BEEF-vdW on rev-vdW-DF2 geometries predicts that an ordered monolayer of the phosphonic acid C11H25O3P (R-PO(OH)2 → RPO3H* + ½ H2, R = undecyl) on bare Au(111) surface (surface density 3.43 molecules per nm², 1 in each cell) (remark: this kind of calculation missed its lab check; such changes were mostly too negative; without the herringbone reconstruction) has a change in work function on coating of -0.52 eV.

r2SCAN+rVV10 on rev-vdW-DF2 geometries predicts that an ordered monolayer of the alcohol C10H5F17O (R-OH → RO* + ½ H2, R = 1H,1H,2H,2H-perfluorodecyl) on bare Cu(111) surface (surface density 2.6 molecules per nm², 1 in each cell) (remark: this kind of calculation missed its lab check; such changes were mostly too negative) has a change in work function on coating of 0.11 eV.

r2SCAN+rVV10 on rev-vdW-DF2 geometries gives an ordered monolayer of the thiol C11H24S (R-SH → RS* + H*, R = undecyl, H* on a surface anion) on bare rutile TiO2(110) (5.23 molecules per nm², 2 per cell) (remark: this kind of calculation missed its lab check; sensitive to the slab's thickness; such changes were mostly too negative; not every molecule is bonded to the surface; protons moved, so the layer isn't quite the equation's product) a change in work function on coating (the step in the vacuum level, with no band bending) of -0.91 eV.

optB88-vdW on rev-vdW-DF2 geometries gives an ordered monolayer of the carboxylic acid C12H24O2 (R-COOH → RCOO* + ½ H2, R = undecyl) on bare Rh(111) surface (surface density 4.02 molecules per nm², 1 in each cell) (remark: this kind of calculation missed its lab check; such changes were mostly too negative; noisy by about 0.05 eV) a change in work function on coating of -1.43 eV.

optB88-vdW on rev-vdW-DF2 geometries gives an ordered monolayer of the carboxylic acid C13H26O2 (R-COOH → RCOO* + H*, R = dodecyl, H* on a surface anion) on bare ZnO(10-10) in the wurtzite structure (surface density 3.98 molecules per nm², 2 in each cell) (remark: this kind of calculation missed its lab check; such changes were mostly too negative) a change in work function on coating (the step in the vacuum level, with no band bending) of -0.64 eV.

r2SCAN+rVV10 on rev-vdW-DF2 geometries gives an ordered monolayer of the phosphonic acid C11H25O3P (R-PO(OH)2 → RPO3H* + ½ H2, R = undecyl) on bare Ir(111) (4.49 molecules per nm², 2 per cell) (remark: this kind of calculation missed its lab check; such changes were mostly too negative) a change in work function on coating of -2.10 eV.

BEEF-vdW on rev-vdW-DF2 geometries gives an ordered monolayer of the alkyne C8H6 (R-C≡CH → RCC* + ½ H2, R = phenyl) on bare Ta(110) surface (surface density 5.21 molecules per nm², 2 in each cell) (remark: this kind of calculation missed its lab check; such changes were mostly too negative) a change in work function on coating of -0.74 eV.

r2SCAN+rVV10 on rev-vdW-DF2 geometries gives an ordered monolayer of the silanetriol C6H3F5O3Si (O-H* + R-Si(OH)3 → O-Si(OH)2R* + H2O, R = pentafluorophenyl) on α-quartz SiO2(0001) with a surface concentration of geminal silanols of 9.7 × 10¹⁴ cm⁻² (surface density 2.44 molecules per nm², 1 in each cell) (remark: this kind of calculation missed its lab check; such changes were mostly too negative; the silanes aren't cross-linked) a change in work function on coating (the step in the vacuum level, with no band bending) of 0.09 eV.

BEEF-vdW on rev-vdW-DF2 geometries predicts that an ordered monolayer of the phosphonic acid C10H6F17O3P (R-PO(OH)2 → RPO3H* + ½ H2, R = 1H,1H,2H,2H-perfluorodecyl) on bare Ru(0001) surface (surface density 2.65 molecules per nm², 1 in each cell) (remark: this kind of calculation missed its lab check; such changes were mostly too negative) has a change in work function on coating of -1.21 eV.

BEEF-vdW on rev-vdW-DF2 geometries gives an ordered monolayer of the thiol C18H38S (R-SH → RS* + ½ H2, R = octadecyl) on bare WC(0001), ending in W (surface density 4.55 molecules per nm², 1 in each cell) (remark: this kind of calculation missed its lab check; such changes were mostly too negative) a change in work function on coating of -2.22 eV.

optB88-vdW on rev-vdW-DF2 geometries gives an ordered monolayer of the thiol C11H25NS (R-SH → RS* + ½ H2, R = 11-aminoundecyl) on bare Mo(110) (3.58 molecules per nm², 1 per cell) (remark: this kind of calculation missed its lab check; such changes were mostly too negative; noisy by about 0.05 eV) a change in work function on coating of -2.36 eV.

rev-vdW-DF2 predicts that an ordered monolayer of the carboxylic acid C11H5F17O2 (R-COOH → RCOO* + ½ H2, R = 1H,1H,2H,2H-perfluorodecyl) on clean (100) facet of ZrN (surface density 3.82 molecules per nm², 2 in each cell) (remark: this kind of calculation missed its lab check; such changes were mostly too negative) has a change in work function on coating of 2.12 eV.